DFT results

Formula, Space group, Case, Functional, Remark, Result
K3TiTa2O9, No. 164, -, SOGGA11, -, density of states within about 0.4 eV of the Fermi level 0.405 states/eV per atom
TaO2(001) surface, No. 14, slab thickness = 7.6 Å, MACE-MPA-0 (machine-learned potential), -, surface energy 1.0 J/m²
Ta3NbS8, Imm2, -, rev-vdW-DF2, -, density of states within about 0.4 eV of the Fermi level 0.656 states/eV per atom; energy of mixing from TaS2 and NbS2 in the P63/mmc structure -0.868 meV/atom
CsHg2GaSe4, -, "slab cut parallel to the (001) plane, roughly 9 angstroms thick, using the ordered phase's crystallographic axes, outermost mercury atoms replaced by zinc", GGA-PBEsol, -, electron affinity 4.0 eV
BaCaAu2As2, No. 164, -, GGA-PBEsol, -, bulk modulus 65 GPa
Nb3MoAl2C2, No. 156, "substitutional Cr impurity at the Nb site (site 1 of 3), substitution level 1/12", GGA-PBEsol, -, density of states within about 0.4 eV of the Fermi level 0.436 states/eV per atom
AgAl(100) surface, No. 129, slab thickness = 8.6 Å, r²SCAN, -, work function 4.1 eV
TiPdSi(110) surface, No. 62, slab thickness = 4.8 Å, r²SCAN, -, mean distance to the nearest neighbour 2.434 Å; distance between the film's outermost nuclei 3.612 Å; shortest distance between two atoms 2.363 Å
CdZnSSe(010) surface, No. 6, slab thickness = 18.1 Å, vdW-DF-cx, -, ionization potential 5.7 eV
LaIn2BiSe4, No. 10, "substitutional S impurity at the Se site (next to 2 Bi, 3 In and 1 La), substitution level 1/16", GGA-PBEsol, -, substitution energy -0.1 eV
Ca4Mg(001) surface, No. 114, slab thickness = 7.7 Å, HISS, doubtful: it includes the strain energy of another functional's geometry, surface energy 0.6 J/m²
Pt2CuIn(100) surface, No. 139, slab thickness = 8.1 Å, MS0, -, work function 4.8 eV